ordered GaSe<sub>0.5</sub>S<sub>0.5</sub>, isolated sheet; r2SCAN meta-GGA; calculated lowest direct bandgap 2.778 eV